a-SiO2 with an OH site density of 4.1 sites/nm², reaction O-H* + SiMe2(C2H4CF3)(NMe2) → O-SiMe2(C2H4CF3)* + HNMe2 (SiMe2(C2H4CF3)(NMe2) = (dimethylamino)dimethyl(3,3,3-trifluoropropyl)silane), supercell area 1.45 nm², p_gas = 10 Pa / transition-state theory on rev-vdW-DF2//r2SCAN+rVV10 (remark: not checked against measurements; one patch of a glass that a learned potential made; the slab has a lower form) / Arrhenius-form activation energy for release of the gaseous product from the surface at 250 °C 0.32 eV / log10 of the rate coefficient for desorption of the gaseous product in s⁻¹ at 250 °C 12.7